Formula & Space group & Case & Theory & Remark & Substitutional energy [eV] \\
\hline
LaSc$_{3}$Zn$_{4}$ & P4/mmm, #123 & hafnium on the scandium site (HfSc) (site 2 of 3), 1-in-12 replacement & r²SCAN+D3(BJ) & - & 0.84 \\
Pt$_{3}$Pd$_{13}$ & Amm2, #38 & gold on the palladium site (AuPd) (site 2 of 7), 1-in-26 replacement & r²SCAN & - & -0.06 \\
ordered In$_{0.375}$Ga$_{0.125}$Al$_{0.5}$N & P3m1, #156 & oxygen on the nitrogen site (ON) (site 2 of 8), 1-in-32 replacement & HSE & doubtful & -1.60 \\
PuZn$_{2}$ & Fd$\bar{3}$m, #227 & hafnium on the plutonium site (HfPu), 1-in-8 replacement & MS-B86bl & doubtful: it includes the strain energy of another functional's geometry & 0.39 \\
silver aluminum telluride & I$\bar{4}$2d, #122 & tin on the silver site (SnAg), 1-in-8 replacement & r²SCAN+D3(BJ) & - & 2.35 \\
K$_{2}$SrBe$_{2}$F$_{8}$ & R$\bar{3}$m, #166 & gallium on the beryllium site (GaBe), 1-in-8 replacement & HSE & - & 5.22 \\
ordered Cd$_{0.5}$Hg$_{0.5}$Se$_{0.25}$Te$_{0.75}$ & Pm, #6 & silver on the cadmium site (AgCd) (next to 1 Se and 3 Te), 1-in-8 replacement & GAM & doubtful: it includes the strain energy of another functional's geometry & 1.26 \\
copper(I) dicyanamide & Cmcm, #63 & aluminum on the carbon site (AlC), 1-in-12 replacement & MS0 & doubtful: it includes the strain energy of another functional's geometry & -0.69 \\
L12 PdCu$_{3}$ & - & iridium on the copper site (IrCu), 1-in-24 replacement & GGA-PBEsol & - & 0.95 \\
Ta15Nb & Cmmm & Mo substituting for Ta (site 2 of 7), 1 in 45 & GGA-PBEsol & - & -0.34 \\
VPdNi$_{4}$ & F$\bar{4}$3m, #216 & zinc on the palladium site (Zn$_{\mathrm{Pd}}$), 1-in-4 replacement & HSE & - & -0.05 \\
wurtzite GaN & P63mc & Zr substituting for Ga, 1 in 18 & HSE & doubtful: it includes the strain energy of another functional's geometry & 0.46 \\
ordered Zr$_{0.5}$Ti$_{0.5}$Te$_{2}$ & P2/m, #10 & calcium on the titanium site (CaTi), 1-in-4 replacement & rVV10 & - & -0.52 \\
TaPd & P4/nmm, #129 & beryllium on the palladium site (BePd), 1-in-16 replacement & PET-OMat-S (machine-learned potential) & - & 1.24 \\
MgScInS$_{4}$ & Imma, #74 & selenium on the sulfur site (SeS) (next to 1 In, 2 Mg and 1 Sc), 1-in-16 replacement & GGA-PBEsol & - & 0.44 \\
Ir$_{2}$Co$_{3}$ & I4/mmm, #139 & palladium on the iridium site (PdIr), 1-in-10 replacement & DFT-LDA & doubtful: it includes the strain energy of another functional's geometry & 0.28 \\
Ni2Ge & P-62m & Zn substituting for Ge (site 1 of 2), 1 in 9 & HSE & doubtful: it relaxed to a cell whose proportions differ from the given one's by over 8% & 1.53 \\
alpha-SrCN2 & Pnma & Ba substituting for Sr, 1 in 8 & PBEsol+D3 & doubtful: it includes the strain energy of another functional's geometry & 0.25 \\
Ta$_{3}$Ir & Pm$\bar{3}$n, #223 & manganese on the tantalum site (MnTa), 1-in-24 replacement & mBEEF & doubtful: it includes the strain energy of another functional's geometry & 0.84 \\
InAl$_{2}$As$_{2}$Sb & P3m1, #156 & tin on the arsenic site (SnAs) (site 3 of 4), 1-in-12 replacement & r²SCAN+SOC & doubtful: it includes the strain energy of another functional's geometry & 1.81 \\
Zr4NiGa & I422 & Mn substituting for Ni, 1 in 4 & HSE & doubtful: it includes the strain energy of another functional's geometry & 1.35 \\
ordered Hg$_{0.25}$Zn$_{0.75}$Se$_{0.25}$Te$_{0.75}$ & Amm2, #38 & gallium on the zinc site (GaZn) (next to 1 Se and 3 Te), 1-in-12 replacement & GGA-PBEsol & - & 0.76 \\
Sc$_{4}$ZnC$_{2}$Bi & P$\bar{6}$m2, #187 & hafnium on the scandium site (HfSc) (site 2 of 2), 1-in-16 replacement & PET-MAD-S 1.6 (machine-learned potential) & - & -0.44 \\
YAu$_{8}$Al$_{2}$ & C2/m, #12 & lanthanum on the yttrium site (LaY), 1-in-4 replacement & r²SCAN & - & 0.09 \\
antiperovskite Ca3SnO & Pm-3m & As substituting for Sn, 1 in 8 & r²SCAN & doubtful & -0.41 \\
Na$_{2}$LiTlCl$_{6}$ & R3, #146 & lead on the sodium site (PbNa) (site 1 of 2), 1-in-6 replacement & HSE & - & 1.62 \\
CuAu-ordered copper indium sulfide & - & germanium on the sulfur site (GeS), 1-in-16 replacement & r²SCAN & - & 2.63 \\
La$_{3}$Au$_{3}$Sb$_{4}$ & I$\bar{4}$3d, #220 & zinc on the gold site (ZnAu), 1-in-12 replacement & GGA-PBEsol & doubtful & 0.91 \\
titanium disulfide & I4$_{1}$/amd, #141 & carbon on the sulfur site (CS), 1-in-16 replacement & DFT-LDA & doubtful: it includes the strain energy of another functional's geometry & 4.91 \\
Ca$_{3}$WN$_{3}$ & P6$_{3}$/m, #176 & phosphorus on the nitrogen site (PN), 1-in-12 replacement & r²SCAN+rVV10 & doubtful: it includes the strain energy of another functional's geometry & 1.24 \\
K2NaCdF6 & I4/m & Hg substituting for Cd, 1 in 4 & rMS-RPBEl & doubtful: it includes the strain energy of another functional's geometry & 1.67 \\
ordered Mg$_{0.125}$Cd$_{0.75}$Zn$_{0.125}$Se & I$\bar{4}$m2, #119 & arsenic on the selenium site (AsSe) (next to 3 Cd and 1 Mg), 1-in-16 replacement & r²SCAN+rVV10 & - & 2.40 \\